optB88-vdW run on C49 TiSi2, (001) face, 7.1 Å slab finished: E_vac − EF = 4.65 eV [measured: TiSi2 (Fddd): work function = 4 eV (approximate mid-value of reported values)]
DFT (PBEsol) run on rock-salt HfN [Fm-3m, No. 225], (001) face, 9.0 Å slab finished: E_vac − EF = 2.26 eV [measured: HfN (Fm-3m): work function = 3.7 eV]
DFT (PBEsol) run on O3-NaRhO2 [R-3m], (11-20) surface, 6.2 Å film finished: E_vac − EF = 3.69 eV
DFT (PBEsol) run on NiCu2Al [R-3m], (11-20) surface, 7.8 Å film finished: E_vac − EF = 4.49 eV
DFT (PBE) run on MnCrTe2 [P-3m1, No. 164], (10-10) face, 3.5 Å slab finished: E_vac − EF = 4.25 eV
DFT (PBEsol) run on CdIn3 [P63/mmc], (0001) surface, 8.1 Å film finished: E_vac − EF = 4.00 eV
DFT (PBE) run on CoMnP [Pnma, No. 62], (010) face, 3.4 Å slab finished: E_vac − EF = 4.50 eV
PW91 run on Nb2Zr [Fmmm, No. 69], (010) face, 4.9 Å slab finished: E_vac − EF = 4.39 eV
r2SCAN meta-GGA run on Si5CGe4 [R3m, No. 160], (11-20) face, 5.6 Å slab finished: E_vac − EF = 4.85 eV
DFT (PBEsol) run on Ni2Pd3PtSi3 [Amm2, No. 38], (010) face, 21.1 Å slab finished: E_vac − EF = 4.79 eV
optB88-vdW run on WNbS2Se2 [Cm, No. 8], isolated sheet, 1 layer thick (remark: doubtful) finished: E_vac − EF = 6.00 eV
DFT (PBEsol) run on alpha-Co [P6_3/mmc, No. 194], (0001) face, 9.9 Å slab finished: E_vac − EF = 5.11 eV [measured: work function = 5.2 eV (single crystal, (0001) face, angle-resolved photoemission)]
DFT (PBEsol) run on Al2GaRu2Pt [Cmmm, No. 65], (100) face, 8.5 Å slab finished: E_vac − EF = 4.91 eV
DFT (PBE) run on B2 FeCo [Pm-3m, No. 221], (110) face, 12.1 Å slab finished: E_vac − EF = 4.84 eV
DFT (PBEsol) run on Ni2Co2Fe [C2/m, No. 12], (100) face, 7.1 Å slab finished: E_vac − EF = 4.73 eV
DFT (PBE) run on Ni3LiNa2O6 [P-1, No. 2], (001) face, 18.6 Å slab finished: E_vac − EF = 3.26 eV
DFT (PBE) run on InAs, (110) film, about 13 Å thick, with N for the outermost As finished: E_vac − EF = 4.55 eV
DFT (PBEsol) run on Al2CuPt [P2_1, No. 4], (100) face, 14.2 Å slab finished: E_vac − EF = 4.76 eV
optB88-vdW run on body-centered cubic Ta, (110) face, 9.3 Å slab finished: E_vac − EF = 5.14 eV [measured: work function = 4.8 eV (bcc, single crystal, (110) face, thermionic emission)]
DFT (PBEsol) run on TiNiCu [I4mm], (110) surface, 6.6 Å film finished: E_vac − EF = 4.55 eV
DFT (PBE) run on dhcp Al [P63/mmc], (10-10) surface, 12.4 Å film finished: E_vac − EF = 4.06 eV [measured: Al (Fm-3m): work function = 4.28 eV (clean metal electrode)]
revPBE run on Ce2O3 [P-3m1, No. 164], (0001) face, 11.9 Å slab finished: E_vac − EF = 2.42 eV [measured: Ce2O3 (phase not stated): work function = 3.21 eV (1700 K, effective work function, thermionic emission)]
DFT (PBE) run on TiGeSi [Fdd2], (010) surface, 10.8 Å film finished: E_vac − EF = 3.83 eV
DFT (PBE) run on NbTiZrN3 [Imm2, No. 44], (010) face, 8.9 Å slab finished: E_vac − EF = 2.66 eV
DFT (PBEsol) run on TaNbAsP [Imm2], (010) surface, 8.5 Å film finished: E_vac − EF = 4.68 eV
r2SCAN meta-GGA run on TiCoSi [Pnma], (100) surface, 12.2 Å film finished: E_vac − EF = 4.89 eV
r2SCAN meta-GGA run on PtTi, (100)-oriented film, thickness ≈ 9 Å finished: E_vac − EF = 4.38 eV
DFT (PBE) run on Ga3In2N2As3 [Imm2, No. 44], (100) face, 3.9 Å slab finished: E_vac − EF = 4.49 eV
r2SCAN meta-GGA run on ordered SnS0.5Se0.5 [R-3m, No. 166], (11-20) face, 10.5 Å slab finished: E_vac − EF = 4.22 eV
revPBE+SOC run on VTaC2 [P4/mmm, No. 123], (110) face, 10.8 Å slab finished: E_vac − EF = 3.66 eV
DFT (PBEsol) run on marcasite FeTe2 [Pnnm, No. 58], (001) face, 5.8 Å slab (remark: doubtful) finished: E_vac − EF = 4.70 eV
optB88-vdW run on ordered Hf0.5Zr0.5N [P-6m2, No. 187], (11-20) face, 9.4 Å slab finished: E_vac − EF = 3.98 eV